DFT results

We ran HSE06 on cubic AgCd (Pm3̄m, cubic) (remark: not checked against measurements; the lattice has imaginary phonons at 295 K in one or more functionals) and found that its ρ₀λ product (constant mean free path approximation) is 9.17 ×10⁻¹⁶ Ω m².

When orthorhombic CaIrSn₂ (Cmcm, orthorhombic) (r2SCAN structure, axes a < c < b) is calculated with r2SCAN, the resistivity–mean free path product for transport along a, constant-λ approximation is 15.5 ×10⁻¹⁶ Ω m², the resistivity–mean free path product for transport along b, constant-λ approximation is 29.9 ×10⁻¹⁶ Ω m², the ρλ along the c axis at constant λ is 19.7 ×10⁻¹⁶ Ω m² and the ρ0λ from the directionally averaged conductivity in the constant-mean-free-path approximation is 20.2 ×10⁻¹⁶ Ω m².

We ran TASK on tetragonal ZrNi₂Al₅ (I4/mmm, tetragonal) (remark: not checked against measurements) and found that its resistivity–mean free path product for transport along a, constant-λ approximation is 13.5 ×10⁻¹⁶ Ω m², its ρλ along the c axis at constant λ is 36.5 ×10⁻¹⁶ Ω m² and its direction-averaged ρ₀λ product (constant mean free path approximation) is 17.1 ×10⁻¹⁶ Ω m².

We ran HSE06 on L12 MgAg₃ (Pm3̄m, cubic) (r2SCAN structure) and found that its ρ₀λ product (constant mean free path approximation) is 8.66 ×10⁻¹⁶ Ω m².

We ran r2SCAN + spin-orbit coupling on α-LiBi (remark: not checked against measurements) and found that its resistivity–mean free path product for transport along a, constant-λ approximation is 10.6 ×10⁻¹⁶ Ω m², its ρλ along the c axis at constant λ is 21.4 ×10⁻¹⁶ Ω m² and its direction-averaged ρ₀λ product (constant mean free path approximation) is 12.7 ×10⁻¹⁶ Ω m².

We ran PBEsol on hexagonal ScAgGe (P6̄2m, hexagonal) (r2SCAN structure) and found that its resistivity–mean free path product for transport along a, constant-λ approximation is 107 ×10⁻¹⁶ Ω m², its ρλ along the c axis at constant λ is 43.8 ×10⁻¹⁶ Ω m² and its ρ0λ from the directionally averaged conductivity in the constant-mean-free-path approximation is 72.2 ×10⁻¹⁶ Ω m².

When α-ThSi2-type CaSi₂ (r2SCAN structure) is calculated with PBEsol, the resistivity–mean free path product for transport along a, constant-λ approximation is 18.3 ×10⁻¹⁶ Ω m², the ρλ along the c axis at constant λ is 30.3 ×10⁻¹⁶ Ω m² and the ρ0λ from the directionally averaged conductivity in the constant-mean-free-path approximation is 21.1 ×10⁻¹⁶ Ω m².

We ran r2SCAN on Ba3Ge2N2 (P21/m) (r2SCAN structure, axes b < a < c) (remark: without dispersion, so weakly bound layers or chains may lie too far apart) and found that its ρ0λ from the directionally averaged conductivity in the constant-mean-free-path approximation is 56.7 ×10⁻¹⁶ Ω m².

When hexagonal La₂B₃Cl (P6̄m2, hexagonal) (r2SCAN structure) is calculated with PBEsol, the resistivity–mean free path product for transport along a, constant-λ approximation is 45.8 ×10⁻¹⁶ Ω m², the ρλ along the c axis at constant λ is 32.4 ×10⁻¹⁶ Ω m² and the ρ0λ from the directionally averaged conductivity in the constant-mean-free-path approximation is 40.3 ×10⁻¹⁶ Ω m².

When BaPdSi (P213) (r2SCAN structure) is calculated with HSE06, the ρ₀λ product (constant mean free path approximation) is 46.3 ×10⁻¹⁶ Ω m².

We ran HSE06 on cubic NbIr₃ (Pm3̄m, cubic) (r2SCAN structure) and found that its ρ₀λ product (constant mean free path approximation) is 14.2 ×10⁻¹⁶ Ω m².

When hexagonal SrPd₅ (P6/mmm, hexagonal) is calculated with RPBE (remark: not checked against measurements), the resistivity–mean free path product for transport along a, constant-λ approximation is 13.4 ×10⁻¹⁶ Ω m², the ρλ along the c axis at constant λ is 7.54 ×10⁻¹⁶ Ω m² and the direction-averaged ρ₀λ product (constant mean free path approximation) is 10.7 ×10⁻¹⁶ Ω m².

We ran r2SCAN + spin-orbit coupling on hexagonal Cu₃Sn (P6₃/mmc, hexagonal) (remark: not checked against measurements) and found that its resistivity–mean free path product for transport along a, constant-λ approximation is 10.0 ×10⁻¹⁶ Ω m², its ρλ along the c axis at constant λ is 9.88 ×10⁻¹⁶ Ω m² and its direction-averaged ρ₀λ product (constant mean free path approximation) is 9.96 ×10⁻¹⁶ Ω m².

When MoSi2-type Hf2Cu (I4/mmm) (r2SCAN structure) is calculated with r2SCAN, the resistivity–mean free path product for transport along a, constant-λ approximation is 15.9 ×10⁻¹⁶ Ω m², the ρλ along the c axis at constant λ is 26.2 ×10⁻¹⁶ Ω m² and the ρ0λ from the directionally averaged conductivity in the constant-mean-free-path approximation is 18.3 ×10⁻¹⁶ Ω m².

When michenerite (BiPdTe) (r2SCAN structure) is calculated with LAK (remark: without dispersion, so weakly bound layers or chains may lie too far apart), the ρ₀λ product (constant mean free path approximation) is 21.9 ×10⁻¹⁶ Ω m².

When hexagonal BaAlGe (P6̄m2, hexagonal) (r2SCAN structure) is calculated with HSE06 (remark: the lattice has imaginary phonons at 295 K in one or more functionals), the resistivity–mean free path product for transport along a, constant-λ approximation is 18.7 ×10⁻¹⁶ Ω m², the ρλ along the c axis at constant λ is 39.0 ×10⁻¹⁶ Ω m² and the ρ0λ from the directionally averaged conductivity in the constant-mean-free-path approximation is 22.6 ×10⁻¹⁶ Ω m².

When cubic Sc₄Ir₇Si₆ (Im3̄m, cubic) (r2SCAN structure) is calculated with HSE06, the ρ₀λ product (constant mean free path approximation) is 25.4 ×10⁻¹⁶ Ω m².

When tetragonal Ta₅As₄ (I4/m, tetragonal) (r2SCAN structure) is calculated with LAK, the resistivity–mean free path product for transport along a, constant-λ approximation is 43.4 ×10⁻¹⁶ Ω m², the ρλ along the c axis at constant λ is 19.5 ×10⁻¹⁶ Ω m² and the ρ0λ from the directionally averaged conductivity in the constant-mean-free-path approximation is 30.8 ×10⁻¹⁶ Ω m².

When tetragonal ScNi₄As₂ (P4₂/mnm, tetragonal) (r2SCAN structure) is calculated with r2SCAN + spin-orbit coupling, the resistivity–mean free path product for transport along a, constant-λ approximation is 25.5 ×10⁻¹⁶ Ω m², the ρλ along the c axis at constant λ is 10.6 ×10⁻¹⁶ Ω m² and the ρ0λ from the directionally averaged conductivity in the constant-mean-free-path approximation is 17.4 ×10⁻¹⁶ Ω m².

We ran RPBE on β′-AgZn (Pm-3m) (remark: not checked against measurements) and found that its ρ₀λ product (constant mean free path approximation) is 8.48 ×10⁻¹⁶ Ω m².

We ran LAK on ScCu2Si2 (I4/mmm) (remark: not checked against measurements) and found that its resistivity–mean free path product for transport along a, constant-λ approximation is 18.4 ×10⁻¹⁶ Ω m², its ρλ along the c axis at constant λ is 18.6 ×10⁻¹⁶ Ω m² and its direction-averaged ρ₀λ product (constant mean free path approximation) is 18.5 ×10⁻¹⁶ Ω m².

We ran LAK on hexagonal Nb₅Ga₄ (P6₃/mcm, hexagonal) (r2SCAN structure) and found that its resistivity–mean free path product for transport along a, constant-λ approximation is 29.1 ×10⁻¹⁶ Ω m², its ρλ along the c axis at constant λ is 23.2 ×10⁻¹⁶ Ω m² and its ρ0λ from the directionally averaged conductivity in the constant-mean-free-path approximation is 26.8 ×10⁻¹⁶ Ω m².

When LuNi2Ge2 (I4/mmm) (r2SCAN structure) is calculated with r2SCAN + spin-orbit coupling, the resistivity–mean free path product for transport along a, constant-λ approximation is 12.3 ×10⁻¹⁶ Ω m², the ρλ along the c axis at constant λ is 8.68 ×10⁻¹⁶ Ω m² and the ρ0λ from the directionally averaged conductivity in the constant-mean-free-path approximation is 10.8 ×10⁻¹⁶ Ω m².

We ran PBEsol on orthorhombic Ca₄Ni₄Ge₃ (Cmcm, orthorhombic) (r2SCAN structure, axes a < b < c) and found that its resistivity–mean free path product for transport along a, constant-λ approximation is 10.8 ×10⁻¹⁶ Ω m², its resistivity–mean free path product for transport along b, constant-λ approximation is 157 ×10⁻¹⁶ Ω m², its ρλ along the c axis at constant λ is 22.8 ×10⁻¹⁶ Ω m² and its ρ0λ from the directionally averaged conductivity in the constant-mean-free-path approximation is 21.0 ×10⁻¹⁶ Ω m².